First-principles data

HSE06 predicts that β-PbO2 (under biaxial strain of +1% in the (110) plane, other dimensions fixed) has a calculated band gap Eg of 0.00 eV. In experiments on unstrained PbO2 (β, P42/mnm), the optical gap is 1.7 eV.
HSE06+D3(BJ) predicts that rhombohedral NiS2 (R-3m) (remark: doubtful: it relaxed to a cell whose proportions differ from the given one's by over 8%) has a calculated band gap Eg of 0.48 eV. Experiment gives NiS2 (pyrite, Pa-3) a band gap of 0.3 eV.
HSE06 gives rhombohedral InGa3N2As2 (R3m) (external pressure of 4 GPa) a calculated band gap Eg of 0.00 eV.
GW (G0W0 from r2SCAN) gives Cd6S2SeTe3 (Cm) (+2% biaxial strain in the (001) plane, other dimensions held) a calculated band gap Eg of 1.21 eV.